r²SCAN+rVV10 run on ordered SI0.5Cl0.5 (space group P-1) finished: energy above hull = 78 meV/atom, cohesive energy = 2.29 eV/atom, density = 3.03 g/cm³, formation energy with spin-orbit coupling = -0.065 eV/atom
r²SCAN+rVV10 run on Li2TiCl6 (lithium titanium chloride) (space group R-3) finished: electrons per atom (filled shells, Ti 3d) = 2.4, electrons per atom (filled shells, Cl 3p) = 5.5, band centre from the valence band top (filled shells, Cl 3p) = -1.61 eV